First-principles data

Q: What does PBE0-D3(BJ)//ωB97X-D3(BJ) give for the gas-phase dissociation HfF(NH3) → Hf(NH3) + F (remark: not checked against measurements)?
A: The BDE(0 K) is 7.03 eV.

Task: estimate the r2SCAN + SOC + Boltzmann transport with a constant mean free path result for YPt2Sn (P63/mmc) (r2SCAN structure) (remark: the same calculation in r2SCAN missed its lab check; so anisotropic that a polycrystal's value can lie far from the mean).
Answer: ordinary Hall coefficient for B ∥ a and ω_cτ ≪ 1 at 295 K (R_H < 0 for electrons) 2.44 ×10⁻¹⁰ m³/C, low-field ordinary Hall coefficient R_H at 295 K for B ∥ c 5.05 ×10⁻¹⁰ m³/C and ordinary Hall effect (OHE) coefficient averaged over orientations at 295 K (weak field, negative for electrons) 3.31 ×10⁻¹⁰ m³/C

Task: estimate the r2SCAN+rVV10 result for a top Zr atom (originally bonded to already come out onto the surface, 6.4 Å from its site, and has 6 F) carrying 4 Cl (the surface has 4 F fewer) on fluorinated monoclinic ZrO2(-111), with 18.0 F per nm² (in a rebuilt form of the surface, 1.33 nm² cell) (remark: a state may be metastable; the surface has many rebuilt forms, and lower ones may exist; the surface is metastable, as it has a lower form).
Answer: q_Bader(Zr) 2.50 e, sum of the Bader charges of the ligands -2.39 e, outward displacement of the Zr atom 0.15 Å, bond length from the Zr atom to its nearest bonded surface atom 2.20 Å and number of bonds still linking the Zr atom to the surface 2

Q: What does r²SCAN give for a freestanding [100]-oriented nanowire, 0.45 nm in diameter, of Cu (copper) (Fm-3m) (5 atoms per repeat) (remark: not checked against measurements)?
A: The excess energy with respect to bulk at 0 K is 1.315 eV per atom and the excess energy per unit nominal surface area at 0 K is 2.08 J/m^2.

Task: estimate the r²SCAN result for P on Si's site next to interstitial H in Si2N2O (Cmc21) (charge -2, atom: O with 1 Si at 1.55 Å, 1.6 Å from the defect).
Answer: O Bader charge q (ground state) -1.53 e and Δq_Bader(O) relative to the pristine bulk 0.11 e

Task: estimate the PBE0-D3(BJ)/SMD//B3LYP-D4 with no outer waters result for the aqueous equilibrium [Co(H2O)6]²⁺ + CH3S⁻ ⇌ [Co(CH3S)(H2O)5]⁺ + H2O (ligand, in any protonation state: methanethiolate) (remark: the same calculation in ωB97M-V/SMD missed its lab check; the method's mean absolute error on like measurements is 8.8 log units).
Answer: log₁₀ K_bind (25 °C) 14.9

Task: estimate the CCSD(T)//ωB97X-D3(BJ) result for the gas-phase dissociative electron attachment e⁻ + SiH2(OMe) → SiH(OMe)⁻ + H (remark: not checked against measurements).
Answer: E_th (thermochemical, 0 K) 1.93 eV

Q: What does GGA-PBEsol give for the band of the Si-O stretch of OH bonded to Si (mixed with the bend of OH bonded to Si; motion of the slab's own bonds; 4 modes per cell) at the reacting site before the step O-H* + HfCp(NMe2)3 → O-Hf(C5H5)(NMe2)2* + HNMe2 on α-cristobalite SiO2(101) slab bearing 4.9 single silanols (≡Si-OH) per square nanometer of surface (1.6 nm² cell)?
A: The average length of the stretching bonds is 1.642 Å.

Q: What does LAK on r2SCAN geometries give for an O atom (bonded to 3 Ga; 3.74 Å from the defect) at an O vacancy holding one H (charge -1; as H on metal; the missing O was bonded to 3 Ga; nearest metals Ga at 1.7 Å, Ga at 1.8 Å, Ga at 2.5 Å, Ga at 3.0 Å and Ga at 3.7 Å) in amorphous Ga2O3 (remark: such values missed their lab check; a learned potential made the glass; metals trap two of the electrons, and in HSE06 such forms are almost never as stable as charge +1)?
A: The ¹⁷O C_Q is 3.21 MHz.

Q: What does LAK on r2SCAN geometries give for an O atom (bonded to 1 In, 1 Ga and 1 Zn; 3.08 Å from the defect) at an O vacancy holding one H (charge +1; as H on metal; the missing O was bonded to 2 In and 1 Ga; nearest metals Ga at 1.8 Å, In at 2.3 Å, In at 2.7 Å, Zn at 3.2 Å and In at 3.5 Å) in amorphous InGaZnO4 of low density (4.75 g/cm³) (remark: such values missed their lab check; a learned potential made the glass)?
A: The ¹⁷O C_Q is 5.40 MHz.

Q: What does rev-vdW-DF2 give for AlF2I on the Al/Ir-terminated (110) surface of IrAl (remark: this method missed its lab check; a pose with a barely broken bond is lower; some starts fell apart, so it may be short-lived)?
A: The energy of adsorption (negative = exothermic) is -2.63 eV and the formation energy referenced to solid Al and gas-phase HF, HI and H2 is -6.01 eV.

Q: What does r²SCAN give for an In atom (neighbours O at 2.02, 2.06, 2.14, 2.17 and 2.19 Å; nearest metal Ga at 3.07 Å; 2.64 Å from the defect) at an O vacancy (charge +1; the missing O was bonded to 1 In, 1 Ga and 2 Zn; nearest metals Ga at 1.7 Å, Zn at 1.8 Å, Zn at 2.0 Å, In at 2.6 Å and Zn at 3.3 Å) in amorphous In-Ga-Zn-O (In:Ga:Zn = 5:1:6) (remark: not checked against measurements; a learned potential made the glass; this method's Ga and In couplings were 30 to 70% too small in two measured radicals; the isotropic part lacks core polarization; this form is never the stable one in HSE06)?
A: The a_iso(¹¹⁵In) is -48.9 MHz, the smallest-magnitude principal value of the ¹¹⁵In hyperfine tensor is -43.8 MHz, the ¹¹⁵In hyperfine coupling tensor principal component (intermediate in magnitude) is -50.4 MHz and the ¹¹⁵In HFCC (largest-magnitude principal component) is -52.6 MHz.

Q: What does harmonic transition-state theory on rev-vdW-DF2 give for Me-amd* + SiI2* formation from SiI2N(C(CH3)(NCH3))(CH3)* on (111)-oriented, Ni/Si-terminated NiSi (Me-amd: N,N'-dimethylacetamidinate) (remark: this method missed its lab check on barriers; the surface itself rearranges; a bond is so stretched that an adsorbate may be little more than its pieces; only an estimate, as no saddle converged)?
A: The log10 of the reverse reaction rate per site in s⁻¹ at unit coverages and 300 °C is 4.7.

Q: What does r2SCAN with semicore states give for a Ga atom (bonded to 4 O at 1.80 to 1.91 Å) in amorphous In-Ga-Zn oxide (In:Ga:Zn = 4:1:1) (defect-free, quenched sample 1) (remark: such values missed their lab check; a learned potential made the glass)?
A: The ⁷¹Ga quadrupole coupling C_Q (eQV_zz/h) is 26.1 MHz.

Q: What does ωB97M-V//ωB97X-D3(BJ) give for gaseous Rh(hfac)⁻ (doublet, anion of: (hexafluoroacetylacetonato)rhodium) (remark: spin-contaminated)?
A: The quartet-state electronic energy with respect to the doublet state is 0.35 eV.

Task: estimate the r2SCAN+rVV10 result for a free-standing (011) film of 12 cation layers cut from polar orthorhombic (Pca21) ZrO2 (polar axis c, 1×2 cell, with 1 × (O²⁻ added on the positive face and O²⁻ taken off on the negative face) per 76 Å² cell) (remark: not checked against measurements).
Answer: deviation of the cation interplanar spacing d_1,2 from its bulk value (planes indexed from the surface with positive polarization charge) -16.6 %, deviation of the cation interplanar spacing d_2,3 from its bulk value (planes indexed from the surface with positive polarization charge) 4.9 %, deviation of the cation interplanar spacing d_3,4 from its bulk value (planes indexed from the surface with positive polarization charge) -2.5 %, deviation of the cation interplanar spacing d_4,5 from its bulk value (planes indexed from the surface with positive polarization charge) 0.5 %, deviation of the cation interplanar spacing d_5,6 from its bulk value (planes indexed from the surface with positive polarization charge) -0.8 % and deviation of the cation interplanar spacing d_6,7 from its bulk value (planes indexed from the surface with positive polarization charge) 0.3 %

Task: estimate the r²SCAN result for interstitial Ta in 4H-SiC (P63mc) (4H polytype, charge +3) (remark: such values missed their lab check; the frozen core may make Si's shifts 10 to 20% too large).
Answer: Si 2p E_B(defective) − E_B(pristine) in the initial-state picture for an atom 2.3 Å from the defect centre 1.34 eV, Si 2p binding-energy shift from the defect-free crystal in the initial-state approximation (average of 2 atoms 2.4 Å from the defect center) 1.96 eV, Si 2p binding-energy shift from the defect-free crystal in the initial-state approximation (average of 2 atoms 2.5 Å from the defect center) 1.65 eV, Si 2p E_B(defective) − E_B(pristine) in the initial-state picture for an atom 2.7 Å from the defect centre 1.37 eV and Si 2p binding-energy shift from the defect-free crystal in the initial-state approximation (average of 2 atoms 3.6 Å from the defect center) 1.23 eV

Task: estimate the HISS result for a Ta interstitial (Ta(i)) in c-elemental silicon (net spin 3 μB at charge +2 and 2 μB at charge +1) (remark: the spin is unsure; such values missed their lab check).
Answer: vertical emission energy for radiative electron capture at charge state +2 0.84 eV, vertical defect-to-conduction-band transition energy, initial charge +1 1.02 eV, vertical emission energy for recombination of a valence band hole with the defect in charge state +1 0.40 eV and E_opt (vertical), hole photoionization to the valence band from charge +2 0.57 eV

Task: estimate the PBEsol on HSE06 geometries result for the model's 4 O atoms bonded to two Ga, one In and one Zn in the amorphous InGa3Zn2O8 in a stack of amorphous Al2O3 on amorphous InGa3Zn2O8 (remark: atoms' shifts narrowly missed their lab check; one small model of the interface).
Answer: mean initial-state O 1s core-level shift (CLS), referenced to the average BE inside the a-InGa3Zn2O8 0.18 eV, minimum initial-state O 1s core-level shift relative to the mean line inside the amorphous InGa3Zn2O8 -0.28 eV and max. initial-state O 1s BE shift (vs. mean BE inside the a-InGa3Zn2O8) 0.60 eV

Q: What does r2SCAN + SOC + Boltzmann transport with a constant mean free path give for LaPdCd (P-62m) (r2SCAN structure) (remark: the same calculation in r2SCAN missed its lab check)?
A: The 295 K Hall concentration (unsigned, from the mean Hall coefficient) is 7.44 ×10²² cm⁻³ and the μ_H(295 K) per nm of mean free path is 0.463 cm²/Vs.

Q: What does harmonic transition-state theory on r2SCAN+rVV10//rev-vdW-DF2 give for the reaction MoCl* → Mo* + Cl* on Mo(110) precovered with 23.2 B per nm² (1.12 nm² cell) (remark: the same calculation in rev-vdW-DF2 missed its lab check on clean surfaces' barriers)?
A: The lg(k_fwd/s⁻¹) at 200 °C is -9.4, the lg(k_fwd/s⁻¹) at 300 °C is -5.7, the lg(k_fwd/s⁻¹) at 400 °C is -3.0 and the log10 of the reverse reaction rate per site in s⁻¹ at unit coverages and 300 °C is 8.3.

Q: What does RPBE give for diffusion of the interstitial H along the (211) twin boundary in C11b WSi2 (remark: not checked against measurements)?
A: The migration energy along [1-20] is 0.39 eV, the migration energy along [21-5] is 0.39 eV, the lowest-direction migration energy relative to bulk is 0.08 eV and the migration barrier in the easiest direction minus the bulk's, plus the segregation energy is -0.74 eV.

Task: estimate the ωB97M-V//r2SCAN+rVV10 result for the reaction Sn* + 4 F* + Hhfac(g) → Sn vacancy + SnF3(hfac)(g) + HF(g) at a top Sn atom (originally bonded to 5 O and 1 F) on rutile-structured SnO2(110) after surface fluorination to 9.3 F/nm² (1.29 nm² cell) (remark: r2SCAN+rVV10 missed its lab check on which materials etch; sensitive to the slab's thickness).
Answer: ΔE_rxn per atom removed (overall reaction) 5.79 eV

Task: estimate the transition-state theory on rev-vdW-DF2//r2SCAN+rVV10 result for the reaction MoO2Cl2 → MoO2Cl* + Cl* at a full inhibitor layer of 3-hexyne (bound by hexyne → C6H9* + ½ H2; 3.2 per nm²) on clean Ru(0001) (1.57 nm² cell, gas at 10 Pa) (remark: not checked against measurements; no saddle was found; the product can fall back, so it assumes a further step that takes 1 s; the products lie above the transition state; with estimated vibrations).
Answer: common logarithm of the net per-site reaction rate in s⁻¹ at 250 °C, competition from other reactions ignored -17.2, common logarithm of the net per-site reaction rate in s⁻¹ at 400 °C, competition from other reactions ignored -16.4 and common logarithm of the net per-site reaction rate in s⁻¹ at 550 °C, competition from other reactions ignored -15.9